First-principles data

Zn$_2$Ni$_3$W (space group P4/mmm), (101) surface plane, 10.3 Å thick film by GGA-PBEsol => surface energy 2.51 J m⁻²
CoRuSc$_6$ (space group I4/mmm) by MACE-MPA-0 (machine-learned potential) (remark: without LO-TO splitting) => highest phonon wavenumber at q = 0 (without LO–TO splitting) 223 1/cm
Mo$_8$NbTa$_2$ (space group C2/m), (100) surface plane, 7.8 Å thick film by r²SCAN => surface energy 3.44 J m⁻²
t-hafnium oxide, (101) surface plane, 5.8 Å thick film by HSE => electron affinity 1.72 eV [expt.: HfO2 (phase not stated): electron affinity 2.5 eV]